| Compound | Space group | Method | Remark | E_form [eV per atom] |
|---|---|---|---|---|
| AlAs2In4Sb3 | Imm2 | r2SCAN meta-GGA | - | -0.3 |
| Zr2AuCu | P4/mmm | PET-OMat-S (machine-learned potential) | doubtful: it relaxed to a cell whose proportions differ from the given one's by over 8% | -0.3 |
| HfRh4SiZn2 | P4/mmm | PET-MAD-S 1.6 (machine-learned potential) | - | -0.8 |
| MgRh2O6 | P-31m | rev-vdW-DF2 | - | -1.2 |
| Cl4CuIn | I-4 | r²SCAN+D3(BJ)+SOC | - | -1.1 |
| AsBO4 | F-43m | MS0 | - | -1.6 |
| Sr2MgSbAs | Cmc21 | WC | - | -1.1 |
| YCuAl | P-62m | r2SCAN meta-GGA | - | -0.5 |
| I4Li2NaTl | Cmmm | DFT-LDA | - | -1.3 |
| Hf2MoPd | P4/mmm | rev-vdW-DF2 | - | -0.5 |
| MgNi2Si2 | I4/mmm | PET-OMat-S (machine-learned potential) | - | -0.4 |
| BaO4PtTl2 | I-4m2 | AM05 | - | -1.1 |
| YScAg4 | Cmmm | r²SCAN-L | doubtful: it includes the strain energy of another functional's geometry | -0.3 |
| Hg3Se2Te2Zn | Amm2 | r²SCAN+rVV10 | - | -0.3 |
| Sn2HfTe6 | C2/m | r²SCAN+rVV10 | - | -0.4 |
| Hf5Pd | P4/mmm | r2SCAN meta-GGA | - | -0.2 |